Simulation summary

Task: estimate the r2SCAN + Landauer transport result for the Σ11 (554)/(-1-18)[1-10] asymmetric tilt grain boundary in fcc Cu (remark: this method missed its lab check; may depend on the cell's size; the boundary changed form in its last relaxation).
Answer: resistance-area product 0.154 fΩ m², electron reflection coefficient R (mean), (554) side incidence 14.5 %, electron reflection coefficient R (mean), (1̄1̄8) side incidence 15.0 % and G/A (Landauer) 0.9542 ×10¹⁵ S/m²

Task: estimate the PBEsol+SOC + Landauer transport result for the asymmetric 35.4° grain boundary (1 -4 1)/(-11 -4 5) (Σ27) in bcc W (remark: the same calculation in r2SCAN missed its lab check; a form of nearly equal energy has another resistance).
Answer: resistance-area product 1.65 fΩ m², electron reflection coefficient R (mean), (1 4̄ 1) side incidence 57.2 %, electron reflection coefficient R (mean), (1̄1 4̄ 5) side incidence 56.3 % and G/A (Landauer) 0.3433 ×10¹⁵ S/m²

Task: estimate the LAK + Landauer transport result for the Σ55 (9-52)[11-2] symmetric tilt grain boundary in bcc Mo (remark: the same calculation in r2SCAN missed its lab check).
Answer: resistance-area product 1.06 fΩ m², mean electron reflectance 55.2 % and G/A (Landauer) 0.5196 ×10¹⁵ S/m²